Compound; Case; Theory; Remark; IE (positive polar face) [eV]; Ionization energy of the negative polar surface [eV]; Depth of the conduction band minimum below the vacuum level of the positive polar face [eV]; EA of the negatively polarized surface [eV]; Computed E_gap (counting any surface states) [eV]
polar o-phase (Pca21) HfO2 (101) film with 8 layers of metal ions and vacuum on both sides; ε_biaxial = +3%, bare slab, polar axis ∥ [001]; one-shot HSE06 on r²SCAN+rVV10 orbitals and geometries; "not checked against measurements; it may have no barrier to the lower form; only metastable; the k-mesh can miss a band edge"; 5.79; 7.24; 1.55; 3.00; 4.24